crystal; space group; case; method; remark; result
bixbyite In2O3; Ia-3; Mg on In's site next to a vacancy of In; DFT (r2SCAN); "the host may rearrange around Mg_In–v_In(+1); the host may rearrange around v_In(+1)"; Eb (energy released on pairing) for Mg_In⁰ + V_In¹⁺ → (Mg_In–V_In)¹⁺ 0.95 eV
BiSbTe3; P2/m; Te migration by the vacancy mechanism, charge: -2, path: the easiest; HSE06 on a learned potential's paths; -; E_mig 1.18 eV
AgNb(PO4)2; C2/m; F on O's site, site 4i at 0.24 0 0.11; r2SCAN with HSE06 band edges; further charges may be stable; "no. of unpaired electrons for defect charge +1 0.00; no. of unpaired electrons for defect charge 0 1"
Mo₅SiB₂ (T2); -; (101) surface, top layer Mo, then Si and, on the other side, top layer B, then Mo; DFT (r2SCAN); -; "mean surface excess energy per unit area 3.12 J/m²; tensile surface stress averaged over both faces and all in-plane directions 2.9 N/m"
β-Mn-type Mo₃Al₂C; -; Cr as a dilute alloying solute; DFT (r2SCAN); "it replaces Mo; with a chemical potential of -0.2 eV for the replaced atom"; ΔH_sol (elemental solute reference) -0.07 eV
GeAs₂O₄; P2₁/c, #14; O vacancy, 4e site at (0.46, 0.11, 0.75), most favorable growth conditions for the defect; r2SCAN with HSE06 band edges; further charges may be stable; formation energy with the Fermi level at midgap 0.98 eV
MgHfN2; I41/amd; (101) surface, ending in MgN over HfN; DFT (r2SCAN); -; azimuthally averaged tensile surface stress -0.5 N/m
Ac₃Si₂S₈I; C2/c, #15; I vacancy, defect formation energy minimized over growth conditions; r2SCAN+rVV10 with HSE06 band edges; -; "ΔEf(q = +1) with the Fermi energy at the VBM -1.38 eV; ΔEf(q = 0) with the Fermi energy at the VBM 2.01 eV; ΔEf(q = -1) with the Fermi energy at the VBM 4.51 eV"